## SrCa3Al8 in R3m
r2SCAN meta-GGA results
Im ε_inter at ħω = 3 eV: 11
Im ε_inter at ħω = 5 eV: 4.6

## Ni2CuAuN in P4/mmm
r2SCAN meta-GGA results
N 2p orbital occupancy per atom: 4.4
occupied N 2p band center relative to the Fermi level: -6.18 eV

## Y3ZrSb5 in P63/mcm
r2SCAN+rVV10 results
cell volume per atom: 25.9 Å³/atom

## Mg2PdIn2 in I4/mmm
r2SCAN meta-GGA results
cell volume per atom: 20.6 Å³/atom

## Mn3Al in Pmmm
r2SCAN meta-GGA results
avg. Bader vol. (Mn): 14.4 Å3
avg. Bader vol. (Al): 12.5 Å3

## Cd2BeO3 in Cmc2_1
r2SCAN meta-GGA results
avg. Bader vol. (Cd): 15.5 Å3
avg. Bader vol. (Be): 1.4 Å3
avg. Bader vol. (O): 13.3 Å3

## BiMg2ScO6 in R3
r2SCAN with spin–orbit coupling results
spin-orbit-induced spin splitting in the valence band: 9 meV
conduction-band spin splitting: 0.00 meV

## Cs2SnI3Cl in Immm
r2SCAN+rVV10 shifted to the HSE06 gap results
n (E ∥ a, λ = 589 nm): 2.14
refractive index at 589 nm for light polarized along b: 2.46
refractive index nc at 589 nm: 2.20

## C23H12OS2 in C2
r2SCAN+rVV10 results
electron DOS effective mass: 5.1 m_e
conduction-band effective DOS at 300 K: 2.8e+20 cm⁻³
splitting between the lowest and second-lowest conduction bands: 0.00 eV
effective mass of holes: 13 m_e
hole DOS mass mdh: 12 m_e
NV (300 K): 9.8e+20 cm⁻³

## MgCuGe in I4/mmm
r2SCAN meta-GGA results
worst-axis resistivity scaling figure of merit ρ0 × λ: 20.7 ×10⁻¹⁶ Ω m²

## K2CuHgF6 in I4/m
r2SCAN+U results
calculated band gap: 2.54 eV

## SrNi2Al9 in P6/mmm
r2SCAN meta-GGA results
DOS at EF: 0.30 per eV per atom

## La6RuRh in R-3
r2SCAN meta-GGA results
unscreened Drude ħω_p: 2.42 eV
lowest bare plasma energy over all polarisations: 2.36 eV
position of the lowest plasmon resonance: 9.97 eV
localized surface plasmon resonance quality factor −ε1/ε2 at 633 nm: 0.25
solar absorptance of an opaque sample: 41 %
visible light transmittance of a 10 nm film: 28 %

## KNbF6 in P42/mcm
r2SCAN meta-GGA results
effective hole mass parallel to the ab plane: 16 m_e
hole mass parallel to the c-axis: 8.7 m_e

## YBi15O24 in Pm
r2SCAN meta-GGA results
conduction-band effective mass: 0.37 m_e

## BaMg5Bi4 in P-3m1
r2SCAN+rVV10 results
E above hull: 7 meV/atom
cohesive energy of the solid: 2.69 eV atom⁻¹
theoretical density: 5.93 g/cm^3
formation energy with SOC: -0.519 eV atom⁻¹

## BaFeRuAs2 in I-4m2
r2SCAN meta-GGA results
ruthenium electric field gradient (Vzz): 1.49 ×10²¹ V/m²
ruthenium electric field gradient (EFG) asymmetry parameter: 0.03
absolute value of eQV_zz/h at the ruthenium nucleus: 16.5 MHz
highest zero-field quadrupole resonance frequency of the Ru nuclei: 4.96 MHz
arsenic electric field gradient (Vzz): 1.39 ×10²¹ V/m²
arsenic electric field gradient (EFG) asymmetry parameter: 0.95

## Li3MnPtO6 in C2
r2SCAN meta-GGA results
shortest Mn–O distance: 1.88 Å
shortest Pt–O distance: 1.97 Å
shortest Li–O distance: 2.00 Å

## SrBiCuTe3 in P2_1/m
r2SCAN+rVV10 results
conduction-band effective mass: 0.29 m_e

## C14H14CuN4O6 in P-1
r2SCAN+rVV10 results
elastic constant C44: 6.9 GPa
elastic constant C55: 11.0 GPa
elastic constant C66: 3.9 GPa
elastic constant C14: -3.3 GPa
elastic constant C15: -3.0 GPa
elastic constant C16: 1.8 GPa

## Er(SeO3)F in P2_1/c
r2SCAN meta-GGA results
shortest Se–O distance: 1.68 Å
shortest Er–F distance: 2.16 Å

## CaIn2Ga in I4/mmm
r2SCAN meta-GGA results
volume-normalised absorption cross-section of a small spherical particle in water over 400–700 nm: 12 μm²/μm³
volume-normalised absorption cross-section of a small spherical particle in water over 700–1350 nm: 2.3 μm²/μm³

## Ag13Al3 in Amm2
r2SCAN meta-GGA results
cell volume per atom: 16.9 Å³/atom

## K2NaSnAs2 in Ibam
r2SCAN+rVV10 results
plasma frequency: 2.11 eV
rms band velocity at the Fermi level: 4.48 ×10⁵ m/s
ρ0λ product: 50.4 ×10⁻¹⁶ Ω m²
smallest principal plasma frequency: 0.90 eV
maximum plasma energy ħω_p: 2.97 eV
electrical resistivity times electron mean free path (ρ·λ) for transport along the best axis: 26.1 ×10⁻¹⁶ Ω m²

## Sc2Pd5Au5 in C2/m
r2SCAN meta-GGA results
mean net atomic charge of Sc from Bader analysis: 1.71 e
mean net atomic charge of Pd from Bader analysis: -0.30 e
mean net atomic charge of Au from Bader analysis: -0.38 e

## Sr2Pd7Al12 in P-6
r2SCAN meta-GGA results
width of the energy range where the principal components of Re ε differ in sign: 0.00 eV
avg. Im ε_inter for λ from 800 to 2500 nm: 37

## CrCu7 in Fm-3m
r2SCAN meta-GGA results
local magnetic moment on Cr: 3.39 Bohr magnetons

## Li2AgCuBr4 in Pmn21
HSE06 hybrid DFT results
calculated band gap: 3.34 eV

## Nb3SeBr3Cl4 in P3m1
r2SCAN+rVV10 shifted to the HSE06 gap results
static refractive index n(0): 2.58
electronic dielectric constant: 6.64
refractive index at a wavelength of 589 nm: 2.44
double refraction at long wavelengths: 0.398
refractive-index anisotropy at 589 nm: 0.152
direct absorption edge (α = 1 μm⁻¹): 1.67 eV

## Sc5Ni4Zn in P4/mmm
r2SCAN meta-GGA results
worst-axis resistivity scaling figure of merit ρ0 × λ: 9.65 ×10⁻¹⁶ Ω m²

## La6ZnGa in I4/mmm
r2SCAN meta-GGA results
total magnetic moment per atom: 0.00 μ_B/atom

## LaRhAu in P2_1/c
r2SCAN meta-GGA results
Im ε_inter at ħω = 0.5 eV: 47
Im ε_inter at ħω = 0.75 eV: 29
Im ε_inter at ħω = 1 eV: 28
Im ε_inter at ħω = 1.25 eV: 26
Im ε_inter at ħω = 1.5 eV: 24
Im ε_inter at ħω = 2 eV: 22